Calculated properties

Within MACE-MPA-0 (machine-learned potential), CaCu4P2 (space group R-3m) (on the lattice of CaCu4As2) (remark: without LO-TO splitting) is found to have an ω_max(Γ) of 252 cm⁻¹.
Bi2Cd2Sr (space group P-3m1) was studied in PET-MAD-S 1.6 (machine-learned potential), where its bulk modulus B_0 equals 36 GPa.
AlCoIrTi (space group F-43m) was studied in hybrid DFT (HSE06), where its elastic constant C44 equals 143.4 GPa, its largest atomic spin magnetic moment equals 1.604 μB, its VRH Poisson's ratio equals 0.267, its speed of sound (longitudinal, polycrystalline) equals 5.896 km s⁻¹, its isotropic aggregate V_S equals 3.324 km s⁻¹ and its θ_D from the mean sound velocity equals 461.8 K.
Within r2SCAN+D3(BJ), Br3ClHf2Se4 (space group P1) is found to have an E_form of -1.39 eV per atom.
Within hybrid DFT (HSE06), AsCsZn (space group P-6m2) is found to have a lowest zone-center optical phonon frequency (negative if imaginary) of 60.31 cm⁻¹.
AuIn2O6Sc (space group P-1) was studied in DFT-PBEsol, where its G_Hill equals 59.14 GPa, its E_Hill equals 158.7 GPa, its maximum zone-centre vibrational frequency of the computational cell equals 643.9 cm⁻¹, its ΔE_mix vs. P-1 Sc3AuO6 and P-1 In3AuO6 equals 28.82 meV atom⁻¹, its VRH Poisson's ratio equals 0.341 and its speed of sound (longitudinal, polycrystalline) equals 5.605 km s⁻¹.
Within MACE-MPA-0 (machine-learned potential), Nb2Pt3 (space group Immm) is found to have a mean atomic volume of 16.4 A^3/atom.
Within DFT (r2SCAN), HgSe3Zn2 (space group C2) is found to have a lowest zone-center optical phonon frequency (negative if imaginary) of 40.45 cm⁻¹, an isotropic average of the lattice thermal conductivity tensor at 300 K of 1.843 W m⁻¹ K⁻¹ and a directionally averaged lattice thermal conductivity at 300 K without isotope scattering of 1.856 W m⁻¹ K⁻¹.
Cs5CuO2Te (space group P4/mmm) (at 0.5 GPa) was studied in r2SCAN+D3(BJ)-ATM, where its mean atomic volume equals 36.3 A^3/atom.
Within DFT (LDA), F2HLi3 (space group C2/c) (remark: doubtful) is found to have an electron effective mass of 1.03 m_0.
CHf3N3Zr (space group Pm-3m) (under biaxial strain of +1.6% in the (110) plane, other dimensions fixed) was studied in DFT (r2SCAN) (remark: without LO-TO splitting), where its ω_max(Γ) equals 550 cm⁻¹.
Within r2SCANh, BaNiO3 (space group P6_3mc) is found to have a calculated smallest direct gap of 2.755 eV.